Computed values

an O vacancy near the interface of amorphous Al2O3 on monolayer WSe2, 4.9 Å into the amorphous Al2O3 from interface 2, at a site bonded to 3 Al by TASK (remark: one site in one model; shallow levels aren't counted; a lower structure may be missing) => stable charge with the Fermi level at the VBM of monolayer WSe2 2 e, stable charge with the Fermi level at the CBM of monolayer WSe2 0.00 e